When CaAg2Ge [R-3m, No. 166] is calculated with HSE06, the electronic density of states near the Fermi level (within about 0.2 eV) is 0.242 states/eV per atom, the mean carrier speed at the Fermi energy is 7.961 10⁵ m/s, the arithmetic mean of the Voigt and Reuss shear moduli is 19.31 GPa, the Young's modulus (Voigt–Reuss–Hill average) is 50.35 GPa, the single-crystal elastic constant C11 is 115.6 GPa and the single-crystal elastic constant C12 is 42.42 GPa.